Simulation summary

| Compound | Symmetry | Method | Result |
|---|---|---|---|
| Au$_{4}$Cu$_{3}$Ni | Pmmm | DFT-r2SCAN | permittivity at 633 nm (ε1) -13; permittivity at 633 nm (ε2) 13 |
| TiNbCu4 | Immm | DFT-r2SCAN | states at the Fermi level 0.40 per eV per atom |
| Mn(AsF$_{6}$)$_{2}$ (manganese(II) hexafluoroarsenate) | I-42d | r2SCAN+U | electron density of states mass 0.91 m_e; effective density of conduction states at 300 K 2.2e+19 per cm³; distance to the next conduction band of its spin 0.71 eV; hole density of states mass 20 m_e; effective density of valence states at 300 K 2.2e+21 per cm³; distance to the next valence band of its spin 0.32 eV |
| BaCo(PO4)2 | R-3 | DFT-HSE06 | sizes of the largest moments within atomic spheres (Co) 0.98 μB |
| C$_{3}$H$_{7}$N$_{3}$O$_{3}$S | P2$_{1}$/c | r2SCAN+rVV10 | electrons per atom (filled shells, N 2p) 3.5; band centre from the valence band top (filled shells, N 2p) -5.33 eV; electrons per atom (filled shells, S 3p) 1.3; band centre from the valence band top (filled shells, S 3p) -5.47 eV |
| Mo$_{3}$P$_{4}$O$_{16}$ | P2$_{1}$/c | r2SCAN+U | mean Bader basin volume (Mo) 11.3 Å³; mean Bader basin volume (P) 2.8 Å³; mean Bader basin volume (O) 15.7 Å³ |
| La4BiSe3 | I4/mmm | r2SCAN+rVV10 | mean Bader charge (La) 1.55 e; mean Bader charge (Bi) -1.67 e; mean Bader charge (Se) -1.51 e |
| AlZnAu$_{3}$ | Cmcm | DFT-r2SCAN | resistivity times mean free path along worst axis 11.1 ×10⁻¹⁶ Ω m² |